polar Pca2₁ phase of HfO2 with 12.5 cat.% Ce, (111) film with ε_xx = ε_yy = +2% in the film plane, one Hf28Ce4O64 SQS supercell, all polar units switched together via the tetragonal phase by r2SCAN meta-GGA (remark: the same calculation in r2SCAN+rVV10 missed its lab check; real films switch at far lower fields) -> forward intrinsic coercive field (maximum-slope estimate from the switching path) 11.4 MV/cm, intrinsic coercive field from max. dE/dP along the path, backward switching 10.8 MV/cm
InMe3 adsorbed on AlN(0001), with OH on three in four of the top Al atoms and H2O on the rest, coverage 1.00 per nm², intact by r2SCAN+rVV10 (remark: the slab has an unscreened polarization field; the surface is metastable, as it has a lower form; a bond of the surface opens) -> length of the shortest adsorbate-to-surface In-O bond 2.36 Å, largest In-C bond length change upon adsorption 0.024 Å
Hf(NMe2)4 adsorbed on Ge(111), with one Cl on each top Ge atom, associative (non-dissociative) adsorption at 0.80 nm⁻² by rev-vdW-DF2//r2SCAN+rVV10 (remark: not checked against measurements; the gap nearly closes, so it's sensitive to the cell and method) -> adsorption energy (negative if bound) -0.57 eV
α-quartz SiO2 (space group P3221), C on Si's site next to interstitial K, charge 0, spin 1/2, about C1 symmetry, nucleus: K with 7 O at 2.35 to 2.80 Å and 1 C at 3.04 Å, part of the defect, 3.04 Å from the atom with the most spin by r2SCAN on HSE06 geometries -> quadrupole coupling constant C_Q of ³⁹K -5.89 MHz, ∫(ρ↑ − ρ↓) dV over the atom's Voronoi cell 0.004 electrons
HfZrO4 (space group Pc), Hf-site Y paired with Hf-site Al, polar orthorhombic phase, Hf and Zr in alternate (001) planes, charge -1, spin 1/2, about C1 symmetry, nucleus: Zr with 7 O at 2.02 to 2.33 Å, 2.33 Å from the atom with the most spin by HSE06 hybrid DFT (remark: this charge is never the stable one; the isotropic part lacks core polarization) -> Zr-91 spin-dipolar hyperfine constant A_dip (A∥ = A_iso + 2A_dip) -0.28 MHz
GeH2(OH)–SiH3 + H2O (aqueous Ge–Si cleavage assisted by H3PO4, SiGe cluster model), 3 extra explicit H2O, [etchant] = 1 M, direct route, no adduct by B3LYP-D4/C-PCM (remark: this method missed its lab check; ωB97M-V's barriers for Ge and SiGe are far above those from measured etch rates) -> free energy rise between the two structures that determine the ωB97M-V barrier (25 °C) 178.0 kJ mol⁻¹
interstitial Ru in amorphous TiSi2O6, charge state q = +3, electron chemical potential at midgap, average over the cells' most stable sites by PBEsol on r2SCAN geometries (remark: not checked against measurements; a learned potential made the glass) -> heat of solution relative to bulk Ru 3.78 eV, insertion energy relative to an isolated Ru atom -3.98 eV
aqueous oxidation of the Si-B bond of SiH2(OH)-BH3⁻ (a cluster model of boron-doped silicon) by H2O2 with HF, 3 extra explicit H2O, preassociated etchant at 1 mol/L, concerted oxidation by PBE0-D3(BJ)/SMD//B3LYP-D4 (remark: this method missed its lab check; another of the molecules may react from a side branch more easily; B3LYP-D4 and ωB97M-V disagree, so the saddle may be misplaced) -> ΔG‡(25 °C, largest rise from reactants or any earlier minimum) 109.0 kJ mol⁻¹, log10 of the Eyring rate constant per bond (s⁻¹) at 25 °C and 1 M preassociated etchant -6.3
corundum (Al2O3), interstitial W atom, total magnetic moment 0 μB for q = +4 and 1 μB for q = +3 by DD-r2SCAN (remark: the same atoms are lower as another defect; a lower electronic state was found; one charge is never the lowest (negative U); the spin is unsure; it has rearranged away from the named sites; such barriers missed their lab check, and real ones can be far lower) -> classical h⁺ capture barrier (CCD curve crossing, q_initial = +3) 1.50 eV, Marcus-theory energy barrier to hole capture, initial charge +3 1.40 eV
amorphous In-Ga-O with In:Ga = 2:1, In atom (bonded to 6 O at 2.12 to 2.32 Å), quenched sample no. 3, free of defects by HSE06 on r2SCAN geometries (remark: such values missed their lab check, which had only other elements; a learned potential made the glass) -> nuclear quadrupole interaction constant C_Q(¹¹⁵In) -241 MHz
transfer of one H atom from adsorbed cyclo[CH2CH2CH2CH2CH2] to the surface, giving cyclo[CH2CH2CH2CH2CH]*, on the aluminum-terminated (100) facet of NiAl by optB88-vdW//rev-vdW-DF2 (remark: the same calculation in rev-vdW-DF2 missed its lab check) -> intrinsic activation energy of the surface step, from the adsorbed reactant 0.86 eV, apparent activation energy relative to the gas-phase reactant 0.39 eV
amorphous InGaZnO4 network, reaction Ga-O + NH3 → Ga-NH2 + H-O of one molecule with one Ga-O bond, at one typical 1.84 Å bond of the attacked GaO4 unit, leaving O shared by 2 Ga and 1 Zn, its other bonds at 118° and 122° to this one by r2SCAN+rVV10 (remark: barely checked against measurements; a learned potential made the glass; other bonds change too; probably about 0.2 eV too low, to judge by coupled cluster on molecules; the search is unsure in glasses with a metal; includes the molecule's move from another atom, where it may react more easily; the attacked bond doesn't fully break) -> transition-state energy above the molecule's lowest state beside the bond 1.80 eV
the aqueous cleavage of the W-O bond of WO2(OH)-OWO2OH (a cluster model of WO3) by HF, 1 further explicit water, etchant at 1 mol/L, a path on which the metal first binds the new group by LC-ωPBE-D3(BJ)/SMD//B3LYP-D4 (remark: this method missed its lab check; the vibrations don't confirm a saddle; the metal has fewer neighbors than in many solids, so may react far more easily than its film; the metal may hold too few waters; ωB97M-V's barriers on metals are below measured ones; forms with a further bridge, which can be much lower, were left out) -> ΔG‡(25 °C, largest rise from reactants or any earlier minimum) 51.7 kJ mol⁻¹, per-bond log10 TST rate (rate in s⁻¹) for 1 M etchant at T = 25 °C 3.7
clean (10-10) surface of wurtzite ZnO, N atom (in H3N2; bonded to 2 H and N, and to Zn of the surface) of the adsorbed product of the step N2H4 → NHNH2* + H* (N2H4 dissociates at a bond to H), θ = 0.75 nm⁻² by r2SCAN ΔSCF on r2SCAN+rVV10 geometries (remark: the product may have lower forms) -> E_B(N 1s) (adsorbate-free surface E_vac = 0, calibrated to one experimental line) 405.49 eV
N(CH3)2* → CH3NCH2* + H* on Co/Si-terminated CoSi2(110) by RPBE//rev-vdW-DF2 -> intrinsic activation energy of the surface step, from the adsorbed reactant 1.19 eV
H3PO4-mediated Mo–O bond scission in the MoO3 model cluster MoO2(OH)-OMoO2OH in water, 4 additional explicit H₂O, etchant at 1 mol L⁻¹, path starting with binding of the new group at the metal center by B3LYP-D4/C-PCM (remark: this method missed its lab check; the metal has fewer neighbors than in many solids, so may react far more easily than its film; the metal may hold too few waters; ωB97M-V's barriers on metals are below measured ones; forms with a further bridge, which can be much lower, were left out) -> free energy rise between the two structures that determine the ωB97M-V barrier (25 °C) 46.0 kJ mol⁻¹
amorphous Ga-Zn-O with Ga:Zn = 1:2, Zn atom (bonded to 4 O; 3.51 Å from the defect) at an O vacancy holding one H (charge +1; as H on metal; the missing O was bonded to 1 Ga and 3 Zn; nearest metals Ga at 1.8 Å, Zn at 2.0 Å, Zn at 2.3 Å, Zn at 3.1 Å and Ga at 3.4 Å) by r2SCAN meta-GGA (remark: not checked against measurements; a learned potential made the glass; includes a lasting rearrangement of the glass; without the cell's charged background, about 0.2 eV higher per unit of positive charge; with the core hole its sign may differ) -> Zn 1s binding energy shift in the initial-state approximation, relative to the Zn mean in the pristine film 0.41 eV, Zn 1s binding energy shift without final-state effects, relative to the same atom in the absence of the defect 0.50 eV
gaseous Ti(NHtBu)(OMe)2, name: (tert-butylamido)dimethoxotitanium by ωB97M-V//ωB97X-D3(BJ) (remark: not checked against measurements; a ground state's spin is unsure) -> EA (adiabatic) 0.02 eV
zincblende SiGe (space group F-43m), interstitial Cu atom, ordered alloy, total magnetic moment 0 μB for q = +1 and 1 μB for q = 0 by HISS (remark: such values missed their lab check) -> E_em^vert (e⁻ capture, initial q = +1) 0.16 eV, vertical electron photoionization energy of the defect in charge state 0 0.19 eV, vertical optical emission energy, defect to valence band, charge 0 before capture 1.16 eV, vertical photoionisation energy for hole release from charge state +1 1.19 eV
pristine (111) facet of Ag, ordered monolayer of the alcohol C8H18O (R-OH → RO* + ½ H2, R = octyl), 4.63 molecules/nm², 1 per cell by rev-vdW-DF2 (remark: this kind of calculation missed its lab check; such changes were mostly too negative) -> work function change upon coating -0.88 eV
gaseous Ta(CH2SiMe3)Cl4⁻, doublet, anion of: tetrachloro(trimethylsilylmethyl)tantalum by ωB97X-D3(BJ) -> energy of zero-point vibrations 3.884 eV
O vacancy near the SiO2/Si0.75Ge0.25(001) interface, Si0.75Ge0.25 coherently strained to Si, 0.9 Å into the Si0.75Ge0.25 from interface 1, total charge 0, reaction: Si-Si + HCl → Si-Cl + H-Si by HSE06 hybrid DFT (remark: one path at one site in one model; not checked against measurements) -> energy difference between final and initial states, E_f − E_i -1.14 eV
hydroxylated anatase TiO2(001) with 4.7 terminal OH/nm², reaction O-H* + (O)2Ti(NMe2)2* → (O)3Ti(NMe2)* + HNMe2 (later ligand exchange; following O-H* + Ti(NMe2)4 → O-Ti(NMe2)3* + HNMe2 and then O-H* + O-Ti(NMe2)3* → (O)2Ti(NMe2)2* + HNMe2; the grafted Ti is bonded to two O of the surface), 1.28 nm² simulation cell by ωB97M-V//r2SCAN+rVV10 (remark: r2SCAN+rVV10 missed its lab check on barriers; a lower path may exist; the proton has already passed before the step; the starting fragment isn't quite the equation's) -> E_a from an intermediate 0.57 eV
an N vacancy near the interface of Si3N4 on GaN(1-100), 2.5 Å into the amorphous Si3N4 from interface 2, at a site bonded to 3 Si by TASK (remark: one site in one model; one charge is only metastable; the same calculation in HSE06 missed its lab check) -> defect transition level (0/-1) above E_V of GaN 3.59 eV